DD-r2SCAN gives a pair made of W on the Hf site and a H interstitial defect in HfZrO4 (Pc) (spin state with total moment 1 μB for defect charge 0 and 2 μB for defect charge -1, metastable form of the defect at charge -1) a charge-state transition level (0/−) referenced to the VBM of 4.59 eV and a charge-state transition level (0/−) under the CBM of 1.74 eV.
dielectric-dependent range-separated hybrid r2SCAN gives substitutional S on the Se site in a freestanding puckered GeSe monolayer (remark: the defect holds the carrier little better than the perfect sheet does; the same atoms are lower as another defect; an unsure charge correction; such values missed their lab check) a charge-state transition level (0/2−) referenced to the VBM of 2.64 eV, a charge-state transition level (0/2−) under the CBM of 0.01 eV and a vacuum-aligned ε(0/-2) of -2.87 eV.
r2SCAN meta-GGA gives a single interstitial In atom in a-La2O3 (ensemble mean over amorphous models, lowest-energy site in each) (remark: not checked against measurements; a learned potential made the glass) a charge-state transition level (3+/+) referenced to the VBM of 1.59 eV.
DD-RSH-CAM gives an O interstitial defect in monoclinic YAl3N4 (Cm) (chemically ordered alloy) (remark: a lower state may be missing; not converged with the cell's size; this method missed its lab check) a charge-state transition level (2+/0) referenced to the VBM of 1.28 eV and a charge-state transition level (2+/0) under the CBM of 2.97 eV.
r2SCAN meta-GGA predicts that a pair made of C on the O site and Y on the Hf site in m-HfO2 (ground-state configuration in each charge state) (remark: not checked against measurements) has a charge-state transition level (2+/0) referenced to the VBM of 2.29 eV, a dε(+2/0)/dP, referenced to the VBM of 20 meV/GPa and a pressure coefficient of the energy separation from the (+2/0) level up to the CBM of -15 meV/GPa.
HSE06 hybrid DFT predicts that a pair made of substitutional As and a native Si interstitial in Si-I (spin state with total moment 1 μB for defect charge 0 and 0 μB for defect charge -1) (remark: it has rearranged away from the named sites) has a charge-state transition level (0/−) referenced to the VBM of 0.80 eV and a charge-state transition level (0/−) under the CBM of 0.34 eV.
G₀W₀@r2SCAN + r2SCAN relaxation energies gives Pt on Al's site in luzonite Ga3AlAs4 (P-43m) (an ordered alloy) (remark: spin-orbit coupling matters here, and is left out; less sure for a partly filled d or f shell; a lower state may be missing; not converged with the cell's size; not checked against measurements) a charge-state transition level (+/0) referenced to the VBM of 0.49 eV, a charge-state transition level (0/−) referenced to the VBM of 0.88 eV and a charge-state transition level (−/2−) referenced to the VBM of 1.45 eV.
HSE06 hybrid DFT predicts that Ir on the In site in zincblende InP (F-43m) (ground-state configuration in each charge state) (remark: the spin is unsure) has a charge-state transition level (+/0) referenced to the VBM of 0.67 eV, a dε(+1/0)/dP, referenced to the VBM of -8 meV/GPa and a pressure coefficient of the energy separation from the (+1/0) level up to the CBM of 97 meV/GPa.
DD-RSH-CAM predicts that Ag on the Al site in monoclinic GaAl7N8 (Cm) (atomically ordered alloy, substitution at the 2a Wyckoff site, 4 neighbouring N atoms, average site–N distance 1.90 Å) (remark: less sure for a partly filled d or f shell) has a charge-state transition level (+/0) referenced to the VBM of 1.53 eV, a charge-state transition level (+/0) under the CBM of 4.46 eV, a charge-state transition level (0/−) referenced to the VBM of 2.17 eV, a charge-state transition level (0/−) under the CBM of 3.82 eV, a charge-state transition level (−/2−) referenced to the VBM of 2.88 eV and a charge-state transition level (−/2−) under the CBM of 3.11 eV.
HSE06 hybrid DFT predicts that Rh on the Ti site in rutile (TiO2) (remark: less sure for a partly filled d or f shell; the host's gap is unsure) has a charge-state transition level (0/−) referenced to the VBM of 1.21 eV and a charge-state transition level (0/−) under the CBM of 2.21 eV.
DD-RSH-CAM gives vanadium on the Ge site in rutile GeO2 (P42/mnm) (remark: less sure for a partly filled d or f shell; the host's gap may be too wide; this method missed its lab check) a charge-state transition level (+/0) referenced to the VBM of 0.99 eV, a charge-state transition level (+/0) under the CBM of 4.21 eV, a charge-state transition level (0/−) referenced to the VBM of 3.03 eV and a charge-state transition level (0/−) under the CBM of 2.16 eV.
DD-r2SCAN gives P on the Se site in 2H-WSe2 (P63/mmc) (spin state with total moment 1 μB for defect charge 0 and 0 μB for defect charge -1) (remark: depends on the cell's size) a charge-state transition level (0/−) referenced to the VBM of 0.19 eV and a charge-state transition level (0/−) under the CBM of 1.26 eV.
r2SCAN meta-GGA predicts that a pair made of P on the Si site and S on the O site in quartz (SiO2) (P3221) (ground-state configuration in each charge state) (remark: not checked against measurements) has a charge-state transition level (+/−) referenced to the VBM of 4.78 eV, a dε(+1/-1)/dP, referenced to the VBM of 74 meV/GPa and a pressure coefficient of the energy separation from the (+1/-1) level up to the CBM of 19 meV/GPa.
HSE06 hybrid DFT predicts that Ta on the Si site in β-Si3N4 (P63/m) (remark: spin-orbit coupling matters here, and is left out; less sure for a partly filled d or f shell; the host's gap may be too narrow; this method missed its lab check) has a charge-state transition level (−/3−) referenced to the VBM of 4.87 eV and a charge-state transition level (−/3−) under the CBM of 0.90 eV.
DD-r2SCAN predicts that Bi on Ga's site in zinc-blende GaAs (F-43m) (net spin 1 μB at charge +1 and 0 μB at charge 0) has a charge-state transition level (+/0) referenced to the VBM of 0.76 eV and a charge-state transition level (+/0) under the CBM of 0.59 eV.
DD-RSH-CAM gives Be on Cd's site in Mg3CdTe4 (P-43m) (an ordered alloy) (remark: spin-orbit coupling matters here, and is left out; a charge may not be stable) a charge-state transition level (2+/0) referenced to the VBM of 0.13 eV and a charge-state transition level (2+/0) under the CBM of 3.22 eV.